Simulation summary

With ωB97M(2)//PBE0-D3(BJ), we obtain for the gas-phase reaction TaCl2(NMe2)3 → TaCl2(NMe2)2 + NMe2 (remark: not checked against measurements) a bond strength as the dissociation enthalpy at T = 298 K of 297.8 kJ/mol.
With ωB97M(2)//PBE0-D3(BJ), we obtain for the gas-phase reaction Cu(Me-amd)2 → Cu(Me-amd) + Me-amd (Me-amd: N,N'-dimethylacetamidinato) (remark: not checked against measurements) a bond strength as the dissociation enthalpy at T = 298 K of 257.8 kJ/mol.
Calculations on the gas-phase reaction RhCp(CO)2 → Rh(CO)2 + Cp with ωB97M-V//PBE0-D3(BJ) (remark: not checked against measurements; unsure, as CCSD(T) disagrees) yield a bond strength as the dissociation enthalpy at T = 298 K of 368.8 kJ/mol, a Gibbs energy change on reaction at 298 K and 1 bar of 308 kJ/mol, a Gibbs energy change on reaction at 500 K and 1 bar of 265 kJ/mol and a Gibbs energy change on reaction at 700 K and 1 bar of 224 kJ/mol.
Calculations on the gas-phase reaction GaMe2(SiH3) → GaMe2 + SiH3 with r2SCAN-D4//PBE0-D3(BJ) (remark: not checked against measurements) yield a bond strength as the dissociation enthalpy at T = 298 K of 270.5 kJ/mol.
Calculations on the gas-phase reaction RhI2 → RhI + I with ωB97M-V//PBE0-D3(BJ) (remark: not checked against measurements; a ground state's spin is unsure; spin-orbit coupling is treated only roughly) yield a bond strength as the dissociation enthalpy at T = 298 K of 163.4 kJ/mol, a Gibbs energy change on reaction at 298 K and 1 bar of 128 kJ/mol, a Gibbs energy change on reaction at 500 K and 1 bar of 101 kJ/mol and a Gibbs energy change on reaction at 700 K and 1 bar of 74 kJ/mol.
Calculations on the gas-phase reaction ZnH(NMe2) → ZnH + NMe2 with ωB97M(2)//PBE0-D3(BJ) (remark: not checked against measurements) yield a bond strength as the dissociation enthalpy at T = 298 K of 301.7 kJ/mol.
Calculations on the gas-phase reaction ZnH(SiH3) → ZnH + SiH3 with PBE0-D3(BJ) yield a bond strength as the dissociation enthalpy at T = 298 K of 278.5 kJ/mol and a reaction entropy ΔS_r (298 K, 1 bar) of 145 J/(mol K).
Calculations on the gas-phase reaction GaMe2(Me-amd) → GaMe(Me-amd) + Me (Me-amd: N,N'-dimethylacetamidinato) with r2SCAN-D4//PBE0-D3(BJ) (remark: not checked against measurements) yield a bond strength as the dissociation enthalpy at T = 298 K of 298.7 kJ/mol.